First-principles data

Sr<sub>2</sub>CuN<sub>2</sub>O<sub>8</sub> in #12; r²SCAN; spectral reflectance at 589 nm 12.34 %; 589 nm refractive index 2.070; extinction coefficient k at 589 nm 0.142; 193 nm refractive index 1.957; extinction coefficient k at 193 nm 0.349